[DFT (PBEsol)] o-HfO2 (Pca2_1) anion-codoped with N (1.56% of the anion sites) and H (1.56% of the anion sites), stress-free conditions, Hf32O62NH computational cell, 32 formula units reversing polarization by the lowest-barrier unconstrained path located (remark: not checked against measurements): switching barrier = 54.2 meV per formula unit
[DFT-LDA] polar orthorhombic (Pca21) ZrO2 with La on 6.25% of the cation sites and Cl on 3.12% of the anion sites, stress-free, one quasi-random Zr30La2O62Cl2 cell, uniform polarization reversal with oxygen crossing the cation planes, through Pbcm (remark: not checked against measurements): switching barrier = 107.3 meV per formula unit, energy of the reversed state relative to the start, with the dopants left in place = 24.6 meV per formula unit, spontaneous polarization (half the charge switched along c) = 61.4 μC/cm²
[r2SCAN+rVV10] polar orthorhombic (Pca21) HfO2 with S on 1.56% of the anion sites, stress-free, Hf32O63S cell, lowest unconstrained path found for polarization reversal in 32 formula units (remark: not checked against measurements): switching barrier = 47.9 meV per formula unit
[HSE06 on r2SCAN+rVV10 geometries] wz-AlN:Mg,Si with 16.7% Mg and 16.7% Si as percentages of all cation sites, (0001) film, equibiaxial strain -3%, one SQS realization (Al32Mg8Si8N48), lowest unconstrained path found for polarization switching in 48 f.u. (remark: not checked against measurements): switching barrier = 87.3 meV per formula unit